Simulation summary

Formula & Symmetry & System & Theory & Calculated bandgap [eV] \\
\hline
orthorhombic ordered Cd$_{0.125}$Zn$_{0.875}$Se$_{0.25}$Te$_{0.75}$ & #25 & +1.6% (010) biaxial strain, out-of-plane dimension fixed & HSEsol & 1.62 \\